Be2MgB2 [P-3m1, no. 164]; r2SCAN meta-GGA; computed band gap: 0.00 eV
CdTlAsTe3 [Pc, no. 7]; r2SCAN meta-GGA; computed band gap: 0.73 eV
TiIrP [F-43m]; HSE06 hybrid DFT; computed band gap: 1.83 eV
ZnNH [P213, no. 198]; HSE06 hybrid DFT; computed band gap: 3.00 eV
LiSbS2 [P21/m, no. 11]; HSE06 hybrid DFT; computed band gap: 1.02 eV
ScPb2SbO6 [R3, no. 146]; HSE06 hybrid DFT; computed band gap: 4.12 eV
In5PtLa3 [P-62m, no. 189]; r2SCAN meta-GGA; computed band gap: 0.00 eV
PbTlSe2 [Cmmm, no. 65]; r2SCAN meta-GGA; computed band gap: 0.00 eV
SnAuSm3S7 [P63, no. 173]; HSE06 hybrid DFT (remark: 4f levels left out); computed band gap: 2.71 eV
CuCl [I41/amd, no. 141]; HSE06 hybrid DFT; computed band gap: 2.97 eV [measured: CuCl (F-43m): band gap 3.3 eV]
LaTlGeS4 [P21, no. 4]; HSE06 hybrid DFT; computed band gap: 3.13 eV
MoO2F2 [Fmm2]; HSE06 hybrid DFT; computed band gap: 4.38 eV